{"compound": "H-doped Σ3 (112)[1-10] symmetric tilt grain boundary of fcc Ir", "system": "interstitial site, solute coverage 5.52 atoms/nm²", "method": "r²SCAN + Landauer transport", "remark": "this method missed its lab check on pure metals' clean boundaries; may not be converged", "ΔγGB (specific resistance change from the clean GB) [fΩ m²]": -0.052, "AR [fΩ m²]": 0.523, "mean electron reflectance [%]": 51.1, "Landauer–Büttiker conductance per unit area [×10¹⁵ S/m²]": 0.9776}